With HSE, we obtain for the (100) surface of Rb2NaMnF6 (I4/mmm) (11.7 Å film) an EA of 3.49 eV.
With r²SCAN, we obtain for orthorhombic Al3PdCa2SrGe2 (Amm2, #38) a bulk modulus B_0 of 66 GPa.
Calculations on Mo substituting for Tc in LiCa2TcH6 (Fm-3m) (1 in 4) with r²SCAN yield an a-axis length of 7.335 Å, a ⟨d_NN⟩ (dopant site, 6-fold coordination) of 1.837 Å and a change in cell volume per atom of 1.482 %.
Calculations on tetragonal Al5ZnCo4(110) (P4/mmm, #123) (film thickness 8.0 Å) with r²SCAN yield an electronic density of states near the Fermi level (within about 0.2 eV) of 0.588 states/eV per atom.
With HSE, we obtain for Ir substituting for W in WAlO4 (C2/m) (1 in 6) a calculated largest energy gap near the Fermi level of 1.614 eV, a calculated HOMO-LUMO energy gap ΔE_HL of 1.614 eV, a total magnetization of the cell of 1 Bohr magnetons and a highest spin magnetic moment among all atomic sites of 0.515 Bohr magnetons.
Calculations on triclinic InBiSb6Te12 (P1, #1) with r²SCAN+D3(BJ) yield an a-axis length of 4.294 Å, a unit-cell edge length b of 7.421 Å and a lattice constant c of 20.68 Å.
With r²SCAN, we obtain for tetragonal Pd8Mo(110) (I4/mmm, #139) (film thickness 11.6 Å) an E_surf of 1.59 J/m^2.
Calculations on the V_Fe^{0} defect in cubic Ir2FeMg (Fm-3m, #225) (32-atom supercell, elemental reference states) with GGA-PBEsol yield a ΔE_f of 2.97 eV.
Calculations on AgRa2ReS5O (I4mm) with PET-MAD-S 1.6 (machine-learned potential) yield an atomic volume of 23.6 Å³/atom.
With DD-r²SCANH, we obtain for Sb substituting for S (site 2 of 2) in 4H-ZnS (P63mc) (1 in 16) a calculated HOMO-LUMO energy gap ΔE_HL of 0.000 eV.
Calculations on monoclinic Ga4PdSc (P21/m, #11) with r²SCAN yield an a-axis length of 4.101 Å, a unit-cell edge length b of 6.666 Å and a lattice constant c of 7.752 Å.
Calculations on monoclinic PdHfSi(010) (P21/m, #11) (film thickness 5.8 Å) with r²SCAN yield a mean NN distance of 2.534 Å, a slab thickness between the outermost nuclei of 4.181 Å and a shortest interatomic contact of 2.407 Å.
With HSE, we obtain for tetragonal AlGa2(001) (P4/mmm, #123) (film thickness 12.2 Å) (remark: doubtful: the k-mesh, or the interpolation on it, may be too coarse) a WF of 4.48 eV.
With r²SCAN+D3(BJ), we obtain for trigonal Ge4Ga4Bi4SeS3 (P3m1, #156) an energy of mixing ΔE_mix (reference states: GeGaBiSe and GeGaBiS, both in space group P3m1) of -0.738 meV/atom.
Calculations on Y5Bi4Sb (Immm) with WC yield an electronic density of states near the Fermi level (within about 0.4 eV) of 0.175 states/eV per atom.
With OFR2, we obtain for tetragonal La2SbO2(101) (I4/mmm, #139) (film thickness 7.7 Å) (remark: doubtful: it includes the strain energy of another functional's geometry) an E_surf of 0.76 J/m^2.
With HSE, we obtain for the Si_Al defect (next to 1 Ni and 7 Ru) in rhombohedral Al7NiRu6 (R-3, #148) (1 in every 14 substituted) an energy of substitution of -0.51 eV.
With PET-OMAD-S (machine-learned potential), we obtain for YSc3In4N8 (R3m) a second-order elastic constant C44 of 101.4 GPa and a ν_H of 0.242.
With r²SCAN, we obtain for a neutral Zr interstitial in Zr2N2O (I4/mmm) (25-atom cell, from the pure elements) a ΔE_f of 1.86 eV.
Calculations on monoclinic Sc4YGd3O12 (Pm, #6) with GGA-PBEsol yield a calculated band gap of 3.35 eV.
Calculations on Pt substituting for Al (site 2 of 2) in D022 TiAl3 (I4/mmm) (1 in 27) with r²SCAN yield an electronic density of states near the Fermi level (within about 0.4 eV) of 0.500 states/eV per atom.
Calculations on orthorhombic Au2RbPSe4(001) (I222, #23) (film thickness 13.1 Å) with r²SCAN+D3(BJ)-ATM yield an E_surf of 0.24 J/m^2.
With MACE-MPA-0 (machine-learned potential), we obtain for tetragonal Al8RhCo5Mn2 (I4/mmm, #139) a bulk modulus B_0 of 151 GPa.
Calculations on P substituting for Te in K2Li2SeTe (P4mm) (1 in 4) with DFT-LDA yield a total magnetization of the cell of 0.990 Bohr magnetons and a highest spin magnetic moment among all atomic sites of 0.227 Bohr magnetons.